Relaxed structures from a DFT study of these cases:
- an O vacancy with 2 N in place of 2 O beside it near the interface of orthorhombic HfO2(100) on amorphous SiO2
- an O vacancy near the interface of orthorhombic HfO2(100) on amorphous SiO2

They can include metastable forms and reference structures, such as a clean host or a free molecule. Learned potentials proposed many of the starting structures, and made any amorphous part.

A periodic cell (Hf50N2O171Si37, charge -1, net moment 1 μB), relaxed in r2SCAN:
260
Lattice="11.2608 0 0 0.0512 11.2991 0 0 0 25.829" pbc="T T T"
O 9.638 7.961 0.002
O 11.153 10.213 0.023
O 6.687 1.067 0.13
O 2.873 6.018 0.096
O 9.257 1.86 0.234
O 4.932 7.644 0.202
O 0.35 6.762 0.297
O 7.233 8.844 0.28
O 4.854 4.134 0.399
O 2.436 10.919 0.376
Hf 9.075 4.092 0.925
Hf 2.394 1.823 0.955
Hf 1.099 4.967 0.983
Hf 3.537 9.308 1.111
Hf 11.247 8.564 1.18
Hf 5.864 2.778 1.336
Hf 4.602 5.872 1.256
Hf 6.802 10.691 1.265
Hf 10.412 0.597 1.423
Hf 8.188 7.358 1.395
O 8.752 10.682 1.739
O 4.22 1.573 1.784
O 10.866 3.654 1.817
O 6.545 6.158 1.848
O 1.849 8.397 1.878
O 0.943 1.055 2.441
O 7.666 3.292 2.387
O 2.007 3.354 2.438
O 5.327 10.021 2.411
O 8.855 5.558 2.547
O 9.892 7.873 2.542
O 3.17 5.527 2.593
O 4.152 7.84 2.631
O 6.46 0.994 2.705
O 10.99 10.168 2.661
O 0.705 6.076 2.922
O 5.283 3.968 3.014
O 7.485 8.58 3.001
O 3.022 10.634 2.999
O 9.757 1.596 3.092
Hf 4.606 0.484 3.612
Hf 0.258 2.806 3.604
Hf 7.031 5.065 3.62
Hf 2.419 7.267 3.605
Hf 9.242 9.624 3.709
Hf 7.916 1.778 4.003
Hf 3.413 4.024 3.989
Hf 10.253 6.247 4.005
Hf 5.633 8.522 3.963
Hf 1.262 10.8 3.973
O 3.475 1.925 4.441
O 10.286 4.183 4.491
O 5.789 6.454 4.453
O 1.238 8.706 4.481
O 8.055 11.016 4.505
O 0.501 1.246 5.004
O 7.265 3.519 5.024
O 9.521 8.04 5.04
O 5.039 10.279 5.023
O 2.737 5.761 5.069
O 1.66 3.497 5.183
O 8.425 5.77 5.175
O 3.907 8.012 5.221
O 10.677 10.296 5.238
O 6.134 1.253 5.263
O 9.116 1.968 5.735
O 4.643 4.195 5.698
O 0.17 6.467 5.699
O 6.901 8.741 5.683
O 2.455 10.992 5.703
Hf 4.556 6.28 6.25
Hf 2.292 1.754 6.261
Hf 9.06 4.03 6.269
Hf 0.066 8.556 6.251
Hf 6.827 10.822 6.27
Hf 10.316 0.583 6.605
Hf 5.826 2.817 6.635
Hf 1.348 5.061 6.629
Hf 8.074 7.358 6.587
Hf 3.645 9.598 6.615
O 10.893 3.896 7.123
O 6.394 6.142 7.085
O 1.903 8.472 7.126
O 8.651 10.699 7.128
O 4.115 1.656 7.161
O 0.841 1.061 7.569
O 3.141 5.58 7.633
O 9.867 7.872 7.615
O 7.606 3.373 7.678
O 5.414 10.143 7.658
O 8.74 5.61 7.787
O 4.282 7.877 7.802
O 11.007 10.105 7.806
O 6.528 1.084 7.875
O 1.979 3.311 7.852
O 0.756 6.18 8.318
O 7.505 8.447 8.336
O 9.738 1.681 8.377
O 5.238 3.861 8.389
O 3.073 10.677 8.374
Hf 2.524 7.323 8.818
Hf 4.764 0.565 8.94
Hf 0.183 2.811 8.907
Hf 6.927 5.125 8.882
Hf 9.197 9.65 8.882
Hf 1.222 10.688 9.149
Hf 10.15 6.356 9.15
Hf 7.9 1.858 9.321
Hf 3.415 3.917 9.311
Hf 5.692 8.611 9.313
O 10.244 4.273 9.745
O 5.632 6.466 9.656
O 1.262 8.62 9.717
O 3.475 1.848 9.906
O 8.287 11.177 9.897
O 0.591 1.121 10.073
O 2.704 5.737 10.176
O 9.556 8.101 10.233
O 10.704 10.227 10.347
O 5.097 10.361 10.287
O 7.274 3.644 10.372
O 8.357 5.919 10.353
O 6.112 1.38 10.459
O 1.566 3.456 10.505
O 3.875 8.057 10.458
O 4.57 4.187 11.009
O 11.18 6.492 10.977
O 6.91 8.803 10.956
O 9.107 2.143 11.111
O 2.253 10.686 11.138
Hf 4.435 6.23 11.375
Hf 2.155 1.475 11.453
Hf 9.015 4.226 11.451
Hf 0.196 8.5 11.477
Hf 9.948 0.337 11.611
Hf 1.254 5.24 11.726
Hf 8.206 7.511 11.827
Hf 6.596 10.979 11.774
Hf 5.984 2.928 12.145
O 6.356 6.195 12.126
Hf 3.39 9.277 12.203
O 10.829 3.974 12.395
N 1.961 7.768 12.519
O 8.467 10.831 12.466
O 0.324 1.499 12.583
O 8.802 5.777 12.946
O 9.887 8.157 12.898
O 11.011 10.295 12.878
O 3.337 1.116 12.991
O 6.327 1.242 12.963
O 1.967 3.414 13.091
O 4.573 7.528 13.14
O 4.989 10.409 13.083
O 7.601 3.724 13.21
Si 0.37 2.932 13.307
O 4.669 3.475 13.527
Si 6.08 7.039 13.541
O 7.212 8.149 13.527
O 0.842 5.767 13.665
Si 2.132 6.691 13.95
Si 10.276 9.339 13.973
Si 3.868 0.002 14.061
Si 3.255 3.872 14.126
Si 7.896 5.079 14.122
N 2.794 10.046 14.192
O 3.254 5.476 14.296
O 6.526 5.867 14.608
O 11.137 2.847 14.792
O 0.265 8.928 14.9
O 9.093 9.653 15.043
O 2.352 7.599 15.279
Si 1.853 9.149 15.258
O 4.295 0.776 15.455
O 2.876 3.009 15.456
O 8.792 4.977 15.468
O 0.326 0.439 15.935
Si 11.075 1.953 16.117
Si 3.943 2.126 16.305
O 9.456 7.418 16.403
O 9.511 1.865 16.495
O 5.177 3.171 16.51
Si 9.112 9.006 16.538
Si 9.42 5.831 16.704
O 1.722 9.733 16.8
O 10.842 5.158 17.103
Si 0.422 10.631 17.147
O 0.641 2.771 17.237
O 7.673 9.187 17.322
O 10.291 9.792 17.348
O 7.524 3.133 17.52
O 3.423 1.774 17.827
Si 6.031 3.608 17.802
Si 8.803 2.267 17.88
Si 11.165 3.915 18.104
O 8.602 5.612 18.067
O 6.054 5.193 18.181
O 0.504 0.243 18.495
O 8.367 0.908 18.612
O 9.845 3.179 18.734
Si 7.008 8.948 18.799
Si 7.323 5.859 18.98
O 5.47 2.781 19.072
O 5.395 9.06 19.093
O 7.299 7.435 19.238
Si 4.077 1.994 19.305
O 0.85 4.376 19.305
O 1.337 6.96 19.649
O 7.69 9.996 19.821
O 0.719 9.47 19.884
Si 8.446 0.075 19.98
O 4.428 0.587 20.006
Si 0.274 10.999 19.991
O 7.487 5.146 20.417
Si 1.235 5.508 20.356
O 9.996 11.04 20.401
O 3.234 2.794 20.455
Si 1.568 8.298 20.533
O 3.117 8.749 20.512
Si 4.724 8.84 20.572
O 2.681 5.246 21.005
O 1.001 0.55 21.104
O 7.865 1.013 21.133
O 5.107 4.431 21.235
O 5.277 7.511 21.316
Si 3.588 4.017 21.487
Si 4.617 0.262 21.591
O 0.182 5.582 21.591
O 5.167 10.035 21.581
Si 6.615 4.706 21.7
O 0.93 8.046 22.012
Si 7.17 1.759 22.347
O 7.272 3.358 22.275
O 3.241 0.382 22.377
O 5.633 1.265 22.355
Si 1.685 0.705 22.546
O 6.534 5.852 22.844
Si 0.413 6.689 22.764
Si 5.488 7.093 22.867
O 1.436 2.187 23.144
O 3.402 3.757 23.08
O 4.09 6.754 23.586
O 10.327 6.757 23.645
O 1.187 10.922 23.633
O 7.975 1.379 23.708
O 6.168 8.302 23.723
O 1.612 6.313 23.76
Si 2.547 2.879 24.146
Si 2.82 6.997 24.608
O 3.34 1.747 24.957
O 2.651 8.514 25.137
Si 7.874 1.901 25.215
Si 10.145 6.417 25.238
Si 5.859 8.701 25.24
Si 1.131 11.067 25.225
O 1.886 3.575 25.508
O 10.646 4.776 25.496
O 7.408 3.406 25.581
O 5.184 10.118 25.639
O 0.578 1.235 25.75
O 8.596 5.867 25.78

A periodic cell (Hf50N2O171Si37, charge -2), relaxed in r2SCAN:
260
Lattice="11.2608 0 0 0.0512 11.2991 0 0 0 25.829" pbc="T T T"
O 9.656 7.979 0.007
O 11.154 10.223 0.033
O 6.701 1.091 0.116
O 2.894 6.024 0.098
O 9.273 1.897 0.249
O 4.951 7.647 0.206
O 0.373 6.788 0.294
O 7.253 8.861 0.267
O 4.877 4.162 0.372
O 2.441 10.923 0.365
Hf 9.087 4.123 0.936
Hf 2.391 1.84 0.963
Hf 1.124 4.996 1
Hf 3.556 9.318 1.095
Hf 11.255 8.581 1.198
Hf 5.872 2.806 1.326
Hf 4.618 5.877 1.274
Hf 6.81 10.709 1.25
Hf 10.415 0.62 1.432
Hf 8.199 7.385 1.4
O 8.757 10.716 1.728
O 4.225 1.611 1.766
O 10.878 3.692 1.822
O 6.562 6.189 1.843
O 1.868 8.423 1.858
O 0.945 1.083 2.437
O 7.664 3.323 2.382
O 2.011 3.377 2.435
O 5.318 10.045 2.373
O 9.892 7.904 2.549
O 3.143 5.552 2.573
O 8.865 5.588 2.551
O 4.158 7.86 2.629
O 6.46 1.02 2.692
O 10.993 10.196 2.663
O 0.703 6.122 2.915
O 5.276 4.036 2.978
O 7.486 8.628 2.978
O 3.022 10.674 2.985
O 9.759 1.633 3.086
Hf 4.604 0.516 3.603
Hf 0.258 2.842 3.613
Hf 7.04 5.103 3.628
Hf 2.424 7.302 3.609
Hf 9.247 9.66 3.72
Hf 7.914 1.814 4.004
Hf 3.416 4.063 3.99
Hf 10.261 6.286 4.02
Hf 5.643 8.555 3.956
Hf 1.269 10.838 3.976
O 3.485 1.97 4.425
O 5.802 6.492 4.441
O 10.298 4.224 4.493
O 1.249 8.748 4.469
O 8.059 11.057 4.487
O 0.505 1.286 4.996
O 7.263 3.559 5.015
O 9.527 8.078 5.037
O 5.047 10.311 4.986
O 2.745 5.799 5.051
O 1.668 3.538 5.184
O 8.436 5.805 5.182
O 3.921 8.045 5.221
O 10.685 10.34 5.236
O 6.137 1.295 5.259
O 9.123 2.017 5.721
O 4.652 4.242 5.683
O 0.188 6.515 5.694
O 6.919 8.779 5.656
O 2.47 11.041 5.687
Hf 2.293 1.8 6.265
Hf 9.07 4.069 6.288
Hf 4.555 6.323 6.263
Hf 0.079 8.606 6.264
Hf 6.823 10.859 6.262
Hf 10.319 0.637 6.615
Hf 5.824 2.868 6.641
Hf 1.357 5.11 6.64
Hf 8.081 7.399 6.594
Hf 3.64 9.632 6.614
O 10.901 3.951 7.129
O 6.399 6.186 7.077
O 1.913 8.509 7.114
O 8.649 10.761 7.11
O 4.114 1.72 7.15
O 0.844 1.123 7.555
O 3.135 5.645 7.606
O 9.878 7.915 7.602
O 5.401 10.19 7.598
O 7.602 3.422 7.665
O 8.755 5.661 7.804
O 4.274 7.923 7.83
O 11.005 10.166 7.797
O 6.524 1.133 7.873
O 1.993 3.363 7.868
O 0.764 6.22 8.321
O 7.492 8.517 8.306
O 3.076 10.745 8.344
O 9.731 1.761 8.367
O 5.231 3.906 8.399
Hf 4.759 0.616 8.926
Hf 0.205 2.869 8.935
Hf 6.933 5.17 8.892
Hf 2.523 7.347 8.867
Hf 9.194 9.704 8.865
Hf 10.175 6.423 9.177
Hf 1.246 10.741 9.153
Hf 7.886 1.897 9.321
Hf 5.703 8.627 9.318
Hf 3.41 3.92 9.37
O 1.219 8.68 9.648
O 5.687 6.519 9.667
O 10.284 4.347 9.784
O 8.295 11.232 9.879
O 0.58 1.179 10.046
O 3.473 1.858 9.955
O 2.76 5.73 10.153
O 9.514 8.145 10.178
O 5.176 10.405 10.171
O 10.664 10.317 10.333
O 7.27 3.688 10.366
O 8.386 5.95 10.363
O 6.106 1.428 10.485
O 1.569 3.503 10.542
O 3.871 8.071 10.519
O 0.034 6.637 10.992
O 6.906 8.828 10.983
O 9.085 2.188 11.109
O 4.585 4.201 11.066
O 2.168 10.688 11.119
Hf 9.008 4.253 11.446
Hf 2.122 1.4 11.484
Hf 4.483 6.23 11.457
Hf 0.218 8.735 11.461
Hf 9.857 0.378 11.623
Hf 1.225 5.318 11.803
Hf 8.24 7.548 11.812
Hf 6.487 10.969 11.775
Hf 5.955 2.931 12.191
O 6.409 6.256 12.172
O 10.8 3.999 12.433
Hf 3.21 8.87 12.387
O 8.374 10.886 12.466
O 0.265 1.516 12.557
N 2.742 6.507 12.608
O 8.834 5.785 12.937
O 9.938 8.185 12.853
O 4.85 10.358 12.949
O 10.942 10.368 12.929
O 6.198 1.23 12.995
O 3.204 1.068 13.107
O 1.925 3.396 13.17
O 7.596 3.73 13.22
Si 0.327 2.926 13.318
O 4.722 7.612 13.342
O 4.594 3.47 13.57
Si 6.2 7.091 13.611
O 7.365 8.164 13.569
O 0.727 5.763 13.803
Si 10.269 9.325 13.981
Si 3.852 11.155 14.02
Si 7.952 5.077 14.116
Si 2.19 6.281 14.236
N 2.741 9.899 14.239
Si 3.186 3.596 14.294
O 6.625 5.89 14.657
O 11.083 2.774 14.802
O 3.016 5.057 14.942
O 0.227 8.852 14.917
O 9.092 9.648 15.055
O 2.334 7.477 15.319
Si 1.808 9.014 15.294
O 8.877 4.927 15.438
O 4.364 0.481 15.465
O 2.813 2.536 15.472
O 0.379 0.378 15.954
Si 11.089 1.881 16.127
Si 3.959 1.794 16.332
O 9.435 7.395 16.425
O 9.534 1.717 16.538
O 5.118 2.942 16.494
Si 9.096 8.987 16.539
Si 9.43 5.801 16.688
O 1.68 9.603 16.841
O 10.847 5.155 17.147
O 0.62 2.741 17.247
Si 0.423 10.567 17.161
O 7.648 9.176 17.308
O 7.502 3.018 17.437
O 10.266 9.77 17.37
Si 6 3.461 17.737
O 3.476 1.492 17.88
Si 8.784 2.183 17.875
O 8.55 5.535 18.004
Si 11.133 3.879 18.111
O 6.005 5.054 18.09
O 0.521 0.192 18.501
O 8.317 0.868 18.672
O 9.8 3.14 18.714
Si 6.997 8.899 18.783
Si 7.25 5.766 18.885
O 5.481 2.675 19.053
O 7.169 7.343 19.111
O 5.408 9.107 19.149
Si 4.112 1.863 19.333
O 0.794 4.329 19.338
O 1.35 6.925 19.664
O 7.788 9.856 19.823
O 0.716 9.431 19.901
Si 0.294 10.969 20
Si 8.502 11.286 20.006
O 4.512 0.516 20.113
O 7.439 5.096 20.341
O 3.237 2.707 20.432
Si 1.223 5.468 20.363
O 10.02 11.051 20.424
Si 1.583 8.267 20.542
O 3.131 8.727 20.526
Si 4.738 8.826 20.618
O 2.676 5.171 20.976
O 1.042 0.516 21.101
O 7.802 0.834 21.193
O 5.096 4.353 21.199
O 5.296 7.475 21.317
Si 3.579 3.942 21.459
Si 6.607 4.639 21.641
O 0.191 5.565 21.612
Si 4.644 0.211 21.702
O 5.165 9.973 21.692
O 0.953 8.027 22.022
O 7.29 3.286 22.178
O 3.244 0.361 22.433
Si 7.184 1.697 22.371
O 5.645 1.215 22.483
Si 1.685 0.689 22.56
O 6.541 5.775 22.798
Si 0.433 6.675 22.779
Si 5.517 7.035 22.865
O 1.425 2.176 23.141
O 3.401 3.715 23.057
O 4.117 6.713 23.585
O 1.161 10.915 23.639
O 8.037 1.402 23.719
O 10.346 6.769 23.652
O 6.219 8.223 23.732
O 1.638 6.294 23.761
Si 2.537 2.873 24.147
Si 2.849 6.988 24.604
O 3.329 1.745 24.957
O 2.69 8.512 25.105
Si 7.898 1.928 25.223
Si 10.163 6.436 25.248
Si 5.882 8.688 25.229
Si 1.128 11.074 25.233
O 1.888 3.588 25.504
O 10.661 4.8 25.504
O 7.425 3.433 25.571
O 5.206 10.114 25.593
O 0.58 1.245 25.747
O 8.608 5.891 25.78

A periodic cell (Hf50N2O171Si37, charge -2), relaxed in r2SCAN:
260
Lattice="11.2608 0 0 0.0512 11.2991 0 0 0 25.829" pbc="T T T"
O 9.636 7.978 0.007
O 11.149 10.221 0.021
O 6.686 1.078 0.126
O 2.873 6.023 0.123
O 4.932 7.641 0.207
O 9.256 1.887 0.251
O 0.346 6.778 0.307
O 7.229 8.856 0.269
O 4.852 4.151 0.392
O 2.43 10.926 0.379
Hf 9.067 4.115 0.937
Hf 2.383 1.839 0.961
Hf 1.094 4.979 0.992
Hf 3.535 9.319 1.118
Hf 11.241 8.581 1.192
Hf 5.856 2.796 1.339
Hf 4.603 5.875 1.282
Hf 6.796 10.701 1.265
Hf 10.406 0.614 1.431
Hf 8.183 7.379 1.401
O 8.746 10.704 1.731
O 4.211 1.594 1.777
O 10.858 3.673 1.82
O 6.547 6.177 1.85
O 1.845 8.413 1.875
O 0.937 1.076 2.441
O 7.656 3.312 2.39
O 1.998 3.376 2.429
O 5.312 10.039 2.403
O 8.85 5.579 2.548
O 9.882 7.894 2.548
O 3.159 5.548 2.61
O 4.143 7.857 2.632
O 6.449 1.012 2.7
O 10.981 10.189 2.661
O 0.695 6.095 2.923
O 5.269 4.005 2.999
O 7.472 8.613 2.987
O 3.011 10.654 2.998
O 9.748 1.614 3.092
Hf 4.596 0.505 3.616
Hf 0.246 2.83 3.614
Hf 7.026 5.089 3.632
Hf 2.412 7.29 3.619
Hf 9.235 9.646 3.72
Hf 7.904 1.799 4.01
Hf 3.402 4.049 4.004
Hf 10.247 6.268 4.017
Hf 5.625 8.545 3.969
Hf 1.253 10.823 3.981
O 3.462 1.95 4.431
O 5.781 6.477 4.447
O 10.273 4.204 4.49
O 1.224 8.73 4.474
O 8.042 11.038 4.498
O 0.488 1.272 5.005
O 7.249 3.543 5.024
O 9.508 8.064 5.04
O 5.026 10.302 5.015
O 2.722 5.787 5.08
O 1.649 3.523 5.182
O 8.418 5.792 5.178
O 3.9 8.034 5.217
O 10.668 10.322 5.236
O 6.123 1.276 5.258
O 9.103 1.994 5.731
O 4.632 4.221 5.693
O 0.16 6.493 5.699
O 6.891 8.764 5.673
O 2.444 11.02 5.697
Hf 2.278 1.782 6.27
Hf 9.042 4.056 6.288
Hf 4.542 6.308 6.265
Hf 0.054 8.584 6.263
Hf 6.81 10.846 6.278
Hf 10.3 0.611 6.616
Hf 5.814 2.842 6.646
Hf 1.337 5.092 6.647
Hf 8.06 7.382 6.602
Hf 3.628 9.623 6.623
O 4.102 1.68 7.147
O 10.878 3.929 7.124
O 6.382 6.162 7.076
O 1.895 8.484 7.107
O 8.637 10.726 7.119
O 0.83 1.092 7.573
O 3.132 5.608 7.642
O 9.858 7.896 7.613
O 5.395 10.17 7.647
O 7.594 3.394 7.678
O 8.72 5.638 7.798
O 4.264 7.905 7.802
O 10.991 10.139 7.8
O 6.511 1.111 7.87
O 1.965 3.344 7.854
O 0.744 6.208 8.32
O 7.484 8.477 8.321
O 9.725 1.71 8.373
O 5.221 3.881 8.387
O 3.049 10.706 8.358
Hf 2.512 7.357 8.839
Hf 4.745 0.592 8.942
Hf 0.174 2.85 8.925
Hf 6.897 5.159 8.911
Hf 9.182 9.676 8.89
Hf 10.134 6.383 9.169
Hf 1.2 10.744 9.156
Hf 7.884 1.885 9.331
Hf 3.403 3.959 9.334
Hf 5.681 8.612 9.331
O 10.223 4.293 9.749
O 5.63 6.494 9.652
O 1.242 8.674 9.676
O 3.453 1.882 9.889
O 8.249 11.2 9.88
O 0.564 1.177 10.084
O 2.693 5.778 10.188
O 9.504 8.121 10.211
O 10.681 10.266 10.341
O 5.076 10.385 10.27
O 7.26 3.667 10.383
O 8.344 5.935 10.371
O 6.086 1.412 10.452
O 1.562 3.497 10.522
O 3.881 8.077 10.467
O 4.555 4.212 11.011
O 11.167 6.513 10.975
O 6.898 8.836 10.961
O 9.098 2.165 11.111
O 2.231 10.775 11.094
Hf 2.148 1.546 11.466
Hf 9.011 4.244 11.462
Hf 4.338 6.255 11.468
Hf 0.203 8.509 11.475
Hf 9.946 0.36 11.629
Hf 1.283 5.312 11.802
Hf 8.178 7.534 11.837
Hf 6.58 11.005 11.762
O 6.31 6.218 12.144
Hf 5.951 2.963 12.161
Hf 3.308 9.351 12.15
O 10.812 4.012 12.44
N 1.912 7.917 12.434
O 8.445 10.866 12.459
O 0.308 1.527 12.593
O 9.863 8.185 12.886
O 10.99 10.334 12.901
O 3.392 1.134 12.954
O 6.31 1.273 12.956
O 8.782 5.801 12.952
O 1.949 3.412 13.13
O 5.018 10.397 13.058
O 7.591 3.739 13.22
Si 0.349 2.954 13.334
O 4.513 7.47 13.251
O 4.634 3.517 13.539
O 7.177 8.158 13.543
Si 6.057 7.034 13.574
O 0.891 5.845 13.681
Si 2.372 6.543 13.871
Si 3.915 0 14.021
Si 10.296 9.334 13.975
Si 7.894 5.09 14.126
N 2.781 10.107 14.138
Si 3.224 3.799 14.226
O 6.534 5.869 14.637
O 11.113 2.833 14.822
O 3.148 5.297 14.751
O 0.291 8.899 14.879
O 2.483 7.607 15.128
O 9.122 9.646 15.062
Si 1.901 9.105 15.158
O 4.41 0.692 15.44
O 2.839 2.757 15.433
O 8.813 4.98 15.459
O 0.381 0.414 15.93
Si 11.089 1.908 16.128
Si 3.97 2.004 16.3
O 9.491 7.411 16.425
O 9.525 1.763 16.515
O 5.122 3.149 16.495
Si 9.163 9.002 16.553
Si 9.436 5.823 16.7
O 1.79 9.661 16.728
O 10.842 5.13 17.118
Si 0.518 10.574 17.107
O 0.621 2.729 17.274
O 7.51 3.136 17.4
O 7.729 9.187 17.354
O 10.36 9.779 17.35
Si 6.022 3.599 17.748
O 3.487 1.648 17.835
Si 8.754 2.245 17.837
Si 11.13 3.881 18.115
O 8.599 5.605 18.055
O 6.052 5.178 18.152
O 0.679 0.152 18.471
O 8.214 0.94 18.606
O 9.787 3.151 18.712
Si 7.039 8.943 18.817
O 5.505 2.769 19.04
Si 7.314 5.843 18.959
O 5.425 9.079 19.113
O 7.286 7.417 19.241
Si 4.133 1.95 19.297
O 0.784 4.34 19.343
O 1.325 6.932 19.664
O 7.738 9.975 19.849
Si 8.435 0.096 19.953
O 4.519 0.574 20.04
O 0.636 9.417 19.953
Si 0.315 10.982 19.953
O 10.026 11.161 20.256
O 3.26 2.756 20.424
O 7.476 5.124 20.396
Si 1.212 5.479 20.368
Si 1.566 8.274 20.541
O 3.106 8.762 20.459
Si 4.716 8.836 20.57
O 2.666 5.199 20.989
O 1.024 0.511 21.098
O 7.891 0.98 21.166
O 5.102 4.409 21.217
O 5.239 7.495 21.315
Si 3.586 3.979 21.466
Si 4.644 0.246 21.627
O 0.18 5.567 21.62
O 5.146 10.004 21.617
Si 6.608 4.689 21.681
O 0.999 8.008 22.044
O 7.269 3.344 22.26
O 3.255 0.402 22.38
O 5.666 1.226 22.409
Si 7.194 1.745 22.365
Si 1.692 0.696 22.543
O 6.526 5.84 22.821
Si 0.434 6.669 22.791
Si 5.474 7.077 22.866
O 1.424 2.181 23.132
O 3.402 3.724 23.06
O 4.085 6.728 23.596
O 1.196 10.92 23.636
O 8.012 1.399 23.724
O 10.34 6.776 23.655
O 6.158 8.284 23.723
O 1.617 6.271 23.795
Si 2.533 2.875 24.141
Si 2.824 6.987 24.626
O 3.322 1.745 24.955
O 2.655 8.51 25.131
Si 7.878 1.918 25.229
Si 10.143 6.434 25.249
Si 5.852 8.698 25.239
Si 1.128 11.075 25.23
O 1.877 3.586 25.497
O 10.64 4.793 25.502
O 7.403 3.422 25.583
O 5.177 10.118 25.629
O 0.571 1.243 25.746
O 8.591 5.886 25.78
